Q: What does HSE06 give for ScTiAuGa (space group P4mm)?
A: The incompressibility is 114 GPa.

Task: estimate the PBEsol result for Ga2InAlS4Se2 (space group No. 1) (+1.6% [010] uniaxial strain).
Answer: mean atomic volume 24 Å³ per atom

Q: What does HSE06 give for Mg2SiO4 (space group P-3m1) (+2.4% uniaxial strain along [1-100])?
A: The calculated E_g is 6.6 eV.
When unstrained Mg2SiO4 (forsterite, Pnma) is measured, the band gap is 7.8 eV.

Task: estimate the PBEsol result for CaLaPdCu (space group Amm2).
Answer: enthalpy of formation -0.4 eV per atom

Q: What does HSE06+D3(BJ) give for Al2Sn3SiO11 (space group P1)?
A: The mean atomic volume is 14 Å³ per atom.

Q: What does r2SCAN give for Ba3GeSe5 (space group I4/mcm)?
A: The ρ is 5.223 g/cm3, the mean nearest-neighbour distance is 2.780 angstrom, the unit-cell parameter a is 8.784 angstrom, the cell parameter along the c axis is 14.50 angstrom and the mean distance d_avg of the 4 nearest atoms from the Ge site is 2.332 angstrom.

Q: What does r2SCAN give for Ga3AgSc2 (space group No. 25) (at 12 GPa)?
A: The mean atomic volume is 16 Å³ per atom.

Q: What does LDA give for Ga2In2AsSb3 (space group No. 115) (using the In2Al2AsSb3 cell parameters)?
A: The calculated E_g is 0.0 eV.

Q: What does r2SCAN give for Al2Ga4N5Sb (space group No. 156)?
A: The softest optical mode frequency at q = 0 (negative if unstable) is 25.56 cm-1.

Q: What does r2SCAN give for In5As3Sb2 (space group No. 44) (remark: doubtful: two programs disagree under PBEsol)?
A: The ρ is 5.574 g/cm3.

Task: estimate the PET-OMat-S (machine-learned potential) result for Mg5CuY (space group No. 123).
Answer: incompressibility 41 GPa

Q: What does r2SCAN give for Ge3SnC4 (space group No. 6)?
A: The mean atomic volume is 14 Å³ per atom.

Q: What does PBEsol give for SnNaP (space group No. 160)?
A: The calculated minimum direct band gap is 1.274 eV.

Task: estimate the optB86b-vdW result for AlCdSbSe (space group No. 160).
Answer: mean atomic volume 29 Å³ per atom

Q: What does rev-vdW-DF2 give for SrPdAuSi2 (space group I-4m2) (+2.4% uniaxial strain along [110])?
A: The mean atomic volume is 19 Å³ per atom.

Task: estimate the PET-OMat-S (machine-learned potential) result for wurtzite SiGe (space group P63mc) (+2.4% shear strain between [11-20] and [0001]).
Answer: softest optical mode frequency at q = 0 (negative if unstable) 72.94 cm-1

Q: What does r²SCAN+SOC give for Zn2Pd2MgBa (space group No. 164) (+1% biaxial strain parallel to (11-20), zero out-of-plane strain)?
A: The density of states N(E) averaged over approximately E_F ± 0.2 eV is 0.412 states/eV per atom, the E(ε) − E(0) is 1.584 meV atom⁻¹ and the mean in-plane stress (negative in compression) is 1.192 GPa.

Q: What does r2SCAN give for thortveitite-type scandium pyrogermanate (space group No. 12)?
A: The mean atomic volume is 12 Å³ per atom.

Task: estimate the r2SCAN result for Ta4SiC2Sb (space group No. 187).
Answer: enthalpy of formation -0.5 eV per atom

Q: What does PBEsol give for VW2TiSi8 (space group P4/mmm)?
A: The room-temperature resistivity is 19 uOhm cm.

Q: What does r2SCAN give for InCuAgSc (space group No. 216)?
A: The density of states N(E) averaged over approximately E_F ± 0.2 eV is 0.364 states/eV per atom, the Fermi-surface average of v_F is 6.445 10⁵ m/s, the polarization-averaged intraband plasma energy is 4.817 eV and the (ρλ)_avg over directions is 14.20 10⁻¹⁶ Ω m².

Task: estimate the LDA result for GaRhV (space group No. 107).
Answer: calculated E_g 0.0 eV

Task: estimate the r2SCAN result for K4OBrI (space group No. 107).
Answer: enthalpy of formation -1.6 eV per atom

Task: estimate the PET-MAD-S 1.6 (machine-learned potential) result for niobium monoselenide (space group No. 194).
Answer: softest optical mode frequency at q = 0 (negative if unstable) 128.9 cm-1

Q: What does r2SCAN give for Si2SnGe (space group Cc) (-1% uniaxial strain along [001])?
A: The softest optical mode frequency at q = 0 (negative if unstable) is 78.80 cm-1.

Q: What does MS-B86bl give for PtV6Si (space group No. 200)?
A: The mean atomic volume is 13 Å³ per atom.

Q: What does PBEsol give for ZnPdSrBa (space group No. 160)?
A: The density of states N(E) averaged over approximately E_F ± 0.2 eV is 0.722 states/eV per atom, the isotropic shear modulus μ (Hill approximation) is 8.68 GPa, the Young's modulus (Voigt–Reuss–Hill average) is 22.96 GPa, the elastic constant C11 is 48.93 GPa, the elastic constant C12 is 27.22 GPa and the elastic constant C13 is 9.71 GPa.

Q: What does r2SCAN give for MgScNi4 (space group F-43m)?
A: The density of states N(E) averaged over approximately E_F ± 0.4 eV is 0.793 states/eV per atom.

Q: What does MACE-MPA-0 (machine-learned potential) give for AgCa2As (space group No. 225)?
A: The incompressibility is 39 GPa.

Q: What does PET-OMAD-S+D3(BJ) (machine-learned potential) give for GaCl2Br (space group No. 12) (at 6 GPa) (remark: without LO-TO splitting)?
A: The top zone-centre optical mode is 455 cm-1.

Task: estimate the MACE-MPA-0 (machine-learned potential) result for CdPb6Se7 (space group No. 139) (+1% biaxial strain parallel to (110), zero out-of-plane strain).
Answer: E(ε) − E(0) 1.857 meV atom⁻¹ and mean in-plane stress (negative in compression) 0.970 GPa

Task: estimate the PBEsol result for Hg3CdTe4 (space group No. 160) (at 0.5 GPa).
Answer: mean atomic volume 34 Å³ per atom